| Formula | Space group | System | Theory | Remark | Maximum power factor per unit relaxation time (PF/τ) at 900 K [×10¹⁰ W/(m K² s)] |
|---|---|---|---|---|---|
| Ca3Si3O8(OH)2 | P-1 | holes | r2SCAN+SOC | The holes are so heavy that they may hop rather than move in bands, which the calculation assumes | 5.4 |